Calculated properties

An In atom (neighbours O at 2.06, 2.08, 2.11, 2.14 and 2.17 Å; nearest metal Ga at 3.07 Å; 3.7 Å from the defect) at an O vacancy (charge +1; the missing O was bonded to 1 In, 2 Ga and 1 Zn; nearest metals Ga at 1.8 Å, Zn at 2.1 Å, In at 2.3 Å, Ga at 2.3 Å and Ga at 3.4 Å) in InGaZnO4 in the amorphous state was studied in HSE06 on r2SCAN geometries (remark: a learned potential made the glass; it may ionize in a larger cell; this form is never the stable one in HSE06), where its net s spin on the atom (in its PAW sphere) equals 0.003 electrons, its net p spin on the atom (in its PAW sphere) equals 0.000 electrons and its net d spin on the atom (in its PAW sphere) equals 0.000 electrons.